Calculated properties

## RbNaLiCuTe2 (space group P4mm), (114) surface
HSE06, as a correction to r2SCAN+rVV10 results
remark: from the mean of two faces 0.3 eV apart; a learned potential puts a cut that couldn't be used 0.14 J/m² lower
HSE06 ionization potential: 3.55 eV
depth of the HSE06 conduction band edge below the vacuum level at the most stable surface: 1.64 eV

## YAgS₄(001) surface (space group P4/nbm), against: TiO2
HSE06, with the vacuum from r2SCAN+rVV10 results
HSE06 ionization potential: 4.12 eV
HSE06 electron affinity: 2.53 eV

## La2HfTaO7F (space group P-1), (010) surface, against: GaN
HSE06, as a correction to r2SCAN results
HSE06 ionization potential: 7.85 eV
HSE06 electron affinity: 2.07 eV

## NiMo₂O₇(0001) surface (space group P3̄)
HSE06, as a correction to r2SCAN+U+rVV10 results
HSE06 ionization potential: 9.95 eV
depth of the HSE06 conduction band edge below the vacuum level at the most stable surface: 6.57 eV